Simulation summary

amorphous SiO2 with 4.1×10¹⁴ OH/cm², reaction O-[C5H10F3Si]* + MoO2Cl2 → O-MoOCl2(O[C5H10F3Si])* at a full inhibitor layer of (dimethylamino)dimethyl(3,3,3-trifluoropropyl)silane (bound by SiMe2(C2H4CF3)(NMe2) + H* → SiC5H10F3* + C2H7N; 2.1 per nm²), less one molecule per cell,, 1.45 nm² surface unit cell, gas-phase pressure of 10 Pa
functional: transition-state theory on HSE06-D3(BJ)//r2SCAN+rVV10
remark: not checked against measurements; one patch of a glass that a learned potential made; the slab has a lower form; with estimated vibrations
log10 of the rate constant of the reaction from the adsorbed state in s⁻¹ (400 °C): -0.1

pristine TiN(100), reaction [C4H9S]* + WOCl4 → Cl* + [C4H9S]WOCl3 at a full inhibitor layer of butanethiol (bound by BuSH → C4H9S* + ½ H2; 5.6 per nm²), 1.78 nm² surface unit cell, gas-phase pressure of 10 Pa
functional: transition-state theory on optB88-vdW//r2SCAN+rVV10
remark: not checked against measurements; from a constrained structure, not a true saddle; the adsorbed precursor is ionized, so this holds only at about one per cell; the reference layer relaxed to a lower form; the top may be a constrained point on the way into the layer; with estimated vibrations
log10 of the rate constant of the reaction from the adsorbed state in s⁻¹ (400 °C): -3.3

bare Cu(111), reaction Ru(dmpd)2 → C14H21Ru* + H* (by C-H scission; Ru(dmpd)2 = bis(2,4-dimethylpentadienyl)ruthenium) at a full inhibitor layer of aniline (bound by aniline → C6H6N* + ½ H2; 5.4 per nm²), 1.48 nm² cell, gas at 10 Pa
functional: transition-state theory on rev-vdW-DF2//r2SCAN+rVV10
remark: not checked against measurements; a surface atom is drawn up, over an unknown barrier; from a constrained structure, not a true saddle; with estimated vibrations
log10 of the rate constant of the reaction from the adsorbed state in s⁻¹ (250 °C): -18.0

aminated m-HfO2(001) slab carrying bridge-bonded NH2 (3.8 nm⁻²) and bridge-bonded OH (3.8 nm⁻²), reaction HfCl4 → HfCl3* + Cl*, 1.06 nm² surface unit cell, gas-phase pressure of 10 Pa
functional: transition-state theory on optB88-vdW//r2SCAN+rVV10
remark: r2SCAN+rVV10 missed its lab check on sticking probabilities; a lower path may exist; the slab has a lower form; with estimated vibrations
log10 of the rate constant of the reaction from the adsorbed state in s⁻¹ (250 °C): -2.6